## Sn₃Ge₂Pb(010) surface (Imm2), 20.1 Å film
GGA-PBEsol results
surface energy σ: 0.73 J/m²

## ordered Sn₀.₂Ge₀.₈S₀.₂Te₀.₈(112̄0) surface (R3m), 8.4 Å film
WC results
surface energy σ: 0.35 J/m²

## TiSiO₄ (titanium orthosilicate) (Cmmm), (010)-oriented surface, 12.5 Å film
DFT-LDA results
theoretical minimum direct band gap: 1.040 eV

## CoNiSi₄(101) surface (P4/mmm), 12.4 Å film
GGA-PBE results
surface energy σ: 1.30 J/m²

## Ga₃As₂Sb(100) surface (Imm2), 4.1 Å film
GGA-PBEsol results
electron affinity (EA): 3.81 eV

## Nb₂S₅(010) surface (Pmmn), 15.1 Å film
DFT-LDA results
surface energy σ: 0.57 J/m²

## ordered Ga₀.₅Al₁.₅O₃ (Cm), N_{O} (site 1 of 6), 1 in 18
GGA-PBEsol results
substitutional energy: 5.04 eV

## 2H-gallium arsenide(101̄0) surface, 6.9 Å film
rSCAN results
valence band maximum below the vacuum level: 5.27 eV
measured: GaAs (phase not stated): ionisation energy 5.47 eV (photothreshold)

## Pb₂Si₄C₅Ge (Pm)
GGA-PBE results
average volume per atom: 14.6 A^3/atom

## ordered Al₀.₆In₀.₂Ga₀.₂P₀.₆As₀.₄ (Pm)
GGA-PBE results
electron band mass: 0.15 m0

## Ge5SiN8 (I-4)
HSE06@PBE results
theoretical widest DOS gap near the Fermi level EF: 3.419 eV
theoretical occupied-unoccupied gap: 3.419 eV

## YTi₂Ga₄ (I4/mmm), V_{Ga}[0], 28-atom cell, from the pure elements
r2SCAN+rVV10 results
remark: doubtful: it includes the strain energy of another functional's geometry
formation energy: 2.16 eV

## ordered Si₀.₅Ge₀.₅O₂ (C222₁)
SevenNet-l3i5 (machine-learned potential) results
formation energy from the elements: -2.19 eV atom⁻¹

## PtSb₂ (platinum diantimonide) (P3̄m1)
PBE+D3(BJ)-ATM+SOC results
average DOS within approximately ±0.2 eV of the Fermi level: 0.593 states/eV per atom
average Fermi velocity: 8.020 10⁵ m/s

## Ge₅C₃ (P4̄3m)
DFT-LDA results
theoretical occupied-unoccupied gap: 0.000 eV

## InGaAlP₃ (P3m1)
HSE03 results
theoretical band-gap energy: 1.82 eV

## TiPtSiGe(100) surface (Pmn2₁), 5.4 Å film
GGA-PBE results
average nearest-neighbor distance: 2.521 Å
distance between the top and bottom atomic planes of the slab: 4.220 Å
smallest interatomic separation: 2.431 Å

## FePtNi2 (Pmmm), (110) surface, 4.2 Å film
r²SCAN results
remark: doubtful: it includes the strain energy of another functional's geometry
surface energy σ: 1.85 J/m²

## ordered Ta₀.₅Nb₀.₅SSe (Cm), 2D form, 1 layer
PBE+D3(BJ) results
cleavage energy: 0.55 J/m²

## CaAg(100) surface (Cmcm), 8.2 Å film
GGA-PBE results
theoretical band-gap energy: 0.00 eV

## Ag (silver), (111)-oriented surface, 7.2 Å film
SCC-DFTB (tight binding) results
remark: doubtful: the differences between the cells may be largely numerical noise or rounding
average DOS within approximately ±0.2 eV of the Fermi level: 0.376 states/eV per atom

## B1 strontium selenide
r²SCAN results
electron band mass: 0.39 m0

## Rb5H4Cl (I4/mmm)
PET-OMat-S (machine-learned potential) results
formation energy from the elements: -0.50 eV atom⁻¹

## NaZnSb (sodium zinc antimonide), thin film exposing the (100) face, about 11 Å thick, with In for the outermost Na
r²SCAN results
work function φ: 4.45 eV

## AgAl₆ (C2/m), Ag_{Al}[0] (next to 2 Ag and 10 Al), 28-atom cell, Al-rich
GGA-PBE results
remark: doubtful: it includes the strain energy of another functional's geometry
formation energy: -0.11 eV

## ordered MgS₀.₂₅Se₀.₂₅Te₀.₅ (Pmm2)
GGA-PBEsol results
modulus of rigidity (Hill average): 13.62 GPa
Young's modulus (Voigt–Reuss–Hill average): 36.99 GPa
maximum phonon frequency at Γ (simulation cell): 315.9 1/cm

## Ag₂NiSn(100) surface (Pmn2₁), 4.6 Å film
PET-OMat-S (machine-learned potential) results
surface energy σ: 0.66 J/m²

## Co3Si2 (P-6m2), (11-20) surface, 7.5 Å film
GGA-PBEsol results
net magnetic moment μ: 0.36 μB/atom

## ordered PtTe₁.₂₅S₀.₇₅ (P3m1)
DFT-LDA results
remark: doubtful: it includes the strain energy of another functional's geometry
energy of mixing ΔE_mix (reference states: PtS₂ and PtTe₂, both in space group P3̄m1): 47.93 meV atom⁻¹

## PtFe₃, thin film exposing the (111) face, about 8 Å thick
r²SCAN results
average DOS within approximately ±0.2 eV of the Fermi level: 1.100 states/eV per atom
spin polarization around the Fermi energy: -66.88 %
largest on-site spin moment: 3.152 Bohr magnetons

## GeTiO4 (P312)
r²SCAN results
formation energy from the elements: -2.48 eV atom⁻¹

## wurtzite AlN (P63mc), neutral N-on-Al antisite, 36-atom cell
GGA-PBEsol results
theoretical widest DOS gap near the Fermi level EF: 1.471 eV
theoretical occupied-unoccupied gap: 1.112 eV
measured: undoped AlN (wurtzite, P63mc): band gap 6.2 eV (298 K)